bixbyite In2O3, substitutional B impurity at the O site, charge state +5, B relaxed off-center, resembling an interstitial–vacancy pair
functional: r2SCAN
minimum principal value of the onsite force-constant tensor Φ_ii of the boron atom: 26.0 eV/Å²
intermediate principal value of the onsite force-constant tensor Φ_ii of the boron atom: 29.6 eV/Å²
on-site IFC of B (stiffest axis): 33.4 eV/Å²